MnNiP (space group P-62m) (+1.6% biaxial strain in the (11-20) plane) was studied in PET-OMat-S (machine-learned potential), where its strain energy per atom equals 4.131 meV per atom and its ⟨σ∥⟩ (tension positive) equals 3.455 GPa.